Compound & Space group & Case & Method & Remark & Result & measured \\
\hline
AlB$_3$N$_2$P$_2$ & - & two-dimensional crystal, biaxial in-plane strain ε = +1.5% & DFT (PBEsol) & - & mean distance to the nearest neighbour 1.625 Å; height between the outermost atoms 3.306 Å; shortest distance from B to its first shell of neighbours 1.392 Å; longest distance from B to its first shell of neighbours 1.723 Å & - \\
ZnSnAs$_2$ & P$\bar{4}$m2 & - & SevenNet-l3i5 (machine-learned potential) & - & elastic Debye temperature 214.5 K & ZnSnAs2 (chalcopyrite, I-42d): Debye temperature = 271 K (calorimetric, 0 K value, low-temperature specific heat) \\
MgMnTe2 & P-4m2 & - & MACE-MPA-0 (machine-learned potential) & not the ground state & formation energy -0.53 eV/atom & - \\
MoSeTe & P6$_3$mc & biaxial ε$_∥$ = -1%, (0001) plane & PBE+D3(BJ) & - & lattice constant a 3.352 Å; lattice constant c 13.23 Å; density 7.806 g/cm³; mean distance to the nearest neighbour 2.590 Å; shortest distance from Te to its first shell of neighbours 2.707 Å; longest distance from Te to its first shell of neighbours 2.707 Å & - \\
AsNi$_2$SbO$_6$ & R3m & in the unit cell of AsMn$_2$SbO$_6$ & DFT (PBEsol) & - & net magnetic moment 0.20 μB/atom & - \\
InTe & - & two-dimensional crystal & r2SCAN meta-GGA & - & electron affinity 3.78 eV & - \\
ZrSn$_2$HfO$_8$ & I$\bar{4}$ & - & SevenNet-0 (machine-learned potential) & - & lowest optical phonon at the zone centre (negative if imaginary) -26.52 cm⁻¹ & - \\
InSc$_3$Al$_2$N$_6$ & P3m1 & - & DFT-LDA & - & volume 12.9 Å³/atom & - \\
CaFeOS & Cmc2$_1$ & - & CHGNet 0.3.0 (machine-learned potential) & doubtful: it relaxed to a cell whose proportions differ from the given one's by over 8% & shear modulus (Hill average) 14.45 GPa; Young's modulus (Hill average) 40.11 GPa; Poisson's ratio (Hill average) 0.388; longitudinal speed of sound in a polycrystal 4.899 km/s; transverse speed of sound in a polycrystal 2.097 km/s; elastic Debye temperature 268.3 K & - \\
calcite-type CrBO$_3$ & - & - & LDA+U & - & net magnetic moment 0.60 μB/atom & - \\
Ta$_2$W$_3$Ge$_2$Si$_8$ & Fmm2 & biaxial ε$_∥$ = +2%, (001) plane & DFT (PBEsol) & - & volume 14.5 Å³/atom & - \\
AlB$_7$P$_8$ & Imm2 & at 1 GPa & optB88-vdW & - & density of states within about 0.4 eV of the Fermi level 0.048 states/eV per atom & - \\
RuCo3NiSi10 & Cm & - & DFT (PBEsol) & - & volume 13.0 Å³/atom & - \\
SnSi2 & I4/mmm & -0.75% biaxial strain in the (110) plane & DFT (PBEsol) & - & volume 18.6 Å³/atom & - \\
Cs$_2$PbO$_3$ & Cmcm & biaxial ε$_∥$ = +3%, (001) plane & DFT (PBEsol) & - & longest distance from Pb to its first shell of neighbours 2.198 Å; strain normal to the (001) plane -1.292 % & - \\
Fe$_3$Co$_3$Zn$_2$C$_2$ & P4mm & - & SevenNet-l3i5 (machine-learned potential) & - & bulk modulus 191 GPa & - \\